Simulation summary

Al2Ti (Cmmm), Ti-on-Al antisite defect (TiAl), 4-fold m2m site, setting with a < b / r2SCAN / ΔV_rel, 96-site supercell: 3.8 Å^3 / Bader charge of the Ti antisite atom: 0.64 e